Simulation summary

With LAK on r²SCAN geometries, we obtain for an In atom (bonded to 5 O at 2.07 to 2.13 Å) in amorphous In-Ga-O with In:Ga = 3:1 (defect-free quenched configuration #6) (remark: such values missed their lab check, which had only other elements; a learned potential made the glass) a ¹¹⁵In NMR quadrupolar coupling parameter C_Q of 234 MHz.